Calculations on the (110) surface of tetragonal intermetallic PtNi2CuAl4 (P4mm, no. 99) (10.3 Å thin film) with r²SCAN+rVV10 yield a surface energy σ of 1.65 J/m^2.
With MACE-MPA-0 (machine-learned potential), we obtain for the (100) surface of monoclinic barium tin niobium oxide BaSnNb2O8 (C2/m, no. 12) (13.5 Å thin film) a surface energy σ of 1.33 J/m^2.
With r²SCAN-L, we obtain for the (10-10) surface of rhombohedral intermetallic BaPt2CuGa4 (R-3m, no. 166) (4.9 Å thin film) (remark: doubtful: it includes the strain energy of another functional's geometry) a surface energy σ of 0.74 J/m^2.
Calculations on the (100) surface of tetragonal strontium telluride SrTe3 (P-421m, no. 113) (11.6 Å thin film) with HSE06 hybrid DFT (remark: doubtful: it includes the strain energy of another functional's geometry) yield a surface energy σ of 0.17 J/m^2.
Calculations on the (10-10) surface of Au2Cu3InSn6 (P-3m1) (7.4 Å film) with HSE06 hybrid DFT (remark: doubtful: it includes the strain energy of another functional's geometry) yield a surface energy σ of 0.56 J/m^2.
In the lab, CaF2 (Fm-3m) shows a surface energy of 0.45 J/m² (experimental). With HSE06 hybrid DFT, we obtain for the (311) surface of cubic calcium fluoride (21.2 Å thin film) a surface energy σ of 0.97 J/m^2.
Calculations on the (010) surface of monoclinic ordered CaGa1.5Al0.5 (Cm, no. 8) (6.7 Å thin film) with r2SCAN meta-GGA yield a surface energy σ of 0.95 J/m^2.
With r2SCAN meta-GGA, we obtain for the (10-10) surface of hexagonal intermetallic SrAgIn (P-62m, no. 189) (20.2 Å thin film) a surface energy σ of 0.72 J/m^2.
Calculations on the (001) surface of Ni3Si4 (C2/m) (17.9 Å film) with PET-OMat-S (machine-learned potential) yield a surface energy σ of 1.48 J/m^2.
Calculations on the (100) surface of monoclinic intermetallic MnCo4Ni8 (C2/m, no. 12) (3.9 Å thin film) with HSE06 hybrid DFT (remark: doubtful: it includes the strain energy of another functional's geometry) yield a surface energy σ of 1.97 J/m^2.
Calculations on the (001) surface of monoclinic strontium silver chromium telluride SrAgCrTe3 (P21/m, no. 11) (9.4 Å thin film) with optB88-vdW (remark: doubtful: it includes the strain energy of another functional's geometry) yield a surface energy σ of 0.52 J/m^2.
With HISS, we obtain for the (010) surface of orthorhombic intermetallic VMo (Pmmn, no. 59) (13.0 Å thin film) (remark: doubtful: it includes the strain energy of another functional's geometry) a surface energy σ of 3.22 J/m^2.